Calculated properties

hybrid DFT (HSE06) run on V4TiO8 (#12) (remark: not the ground state) finished: largest spin moment on one atom = 1.649 μB
hybrid DFT (HSE06) run on paramontroseite vanadium dioxide, -1% (001) biaxial strain finished: largest spin moment on one atom = 0.885 μB, energy relative to the unstrained cell = 1.751 meV/atom, mean in-plane stress, positive in tension = -2.558 GPa
DFT (r2SCAN) run on LiLu2RuO6 (#14), -1.6% strain applied along the [010] axis finished: largest spin moment on one atom = 1.761 μB, energy relative to the unstrained cell = 1.553 meV/atom, uniaxial stress, positive in tension = -2.843 GPa
PBEsol+U run on Cs3CuF6 (#2) finished: largest spin moment on one atom = 1.164 μB
HISS run on Sr2CrWO6 double perovskite (#87) finished: largest spin moment on one atom = 2.549 μB
DSH run on ScFeB2O6 (R-3) (remark: not the ground state) finished: largest spin moment on one atom = 4.433 μB
TASK run on CuNb2O6 (P-1) (remark: not the ground state) finished: largest spin moment on one atom = 0.681 μB
DFT (r2SCAN) run on FeGa2Te4 (#111), -1.2% strain applied along the [001] axis (remark: not the ground state) finished: largest spin moment on one atom = 3.402 μB
DFT (PBEsol) run on CoPtF6 (R-3), -0.8% biaxial strain in the (10-10) plane finished: largest spin moment on one atom = 2.585 μB, energy relative to the unstrained cell = 0.425 meV/atom, mean in-plane stress, positive in tension = -0.674 GPa
TM run on CaMgVI6 (#149), +1% (0001) biaxial strain finished: largest spin moment on one atom = 2.594 μB
r²SCAN+D3(BJ) run on Ca5VO6 (#12), -2% strain applied along the [010] axis (remark: not the ground state) finished: largest spin moment on one atom = 2.408 μB
TASK run on Ca2FeO3 (P-3m1) finished: largest spin moment on one atom = 3.679 μB
r²SCAN+rVV10 run on vanadium ditelluride (#187), +1% (0001) biaxial strain finished: largest spin moment on one atom = 1.302 μB, energy relative to the unstrained cell = 2.122 meV/atom, mean in-plane stress, positive in tension = 1.052 GPa
BLYP+U run on GdCuO2 (#194) finished: largest spin moment on one atom = 6.835 μB
DFT (r2SCAN) run on Ca2NiN2 (I4/mmm) finished: largest spin moment on one atom = 1.125 μB
DFT (PBEsol) run on CaInVF6 (P312), -0.75% uniaxial strain along [0001] finished: largest spin moment on one atom = 1.607 μB, energy relative to the unstrained cell = 0.061 meV/atom, uniaxial stress, positive in tension = -0.150 GPa